DFT results

compound; symmetry; system; theory; remark; result
gas-phase ion-pair formation e⁻ + TaF4(OSiMe3) → TaF3(OSiMe3)⁺ + F⁻ + e⁻; -; -; ωB97M-V//ωB97X-D3(BJ); not checked against measurements; thermochemical threshold energy at 0 K 9.09 eV
4H-CSi; P63mc; Si-site Ta (Ta_Si), 4H polytype, quasi-cubic (k) Si site, charge +1, no free-carrier scattering, 1e20 defects/cm³; PBEsol (partly with r2SCAN force constants) + T-matrix and Boltzmann transport; "the same calculation in r2SCAN missed its lab check on dopants that give free carriers; the defect's scattering is probably a little low; from a small supercell, whose images affect the defect strongly"; "lattice thermal conductivity at 300 K (perpendicular to c) 131 W/(m K); lattice thermal conductivity at 300 K (along c) 114 W/(m K)"
gaseous [Ba(OtBu)2]2; -; -; PBE0-D3(BJ); -; "shortest Ba-O distance (centre to ligand) 2.305 Å; longest Ba-O distance (centre to ligand) 2.759 Å; intrinsic atomic orbital charge on the central Ba 1.87 e; Bader charge on the central Ba 1.62 e; distance between the two central atoms 3.535 Å"
(2×2)-O/Ru(0001) (0.25 ML, hcp hollow); -; "surface Ru atom (bonded to 9 Ru, and to N of the adsorbate; 1.1 Å below the adsorbate-free surface's top heavy atom) beside intact adsorbed imidazole, coverage 0.99 per nm²"; r2SCAN ΔSCF on r2SCAN+rVV10 geometries; its lab check passed, but had no case like this; "core-level Ru 3d5/2 binding energy (from the Fermi level, calibrated to one measured line) 279.72 eV; core-level Ru 3d5/2 binding-energy shift (relative to the substrate's own line) -0.28 eV; initial-state part of the Ru 3d5/2 shift (relative to the substrate's own line) -0.25 eV; final-state (screening) part of the Ru 3d5/2 shift (relative to the substrate's own line) -0.03 eV"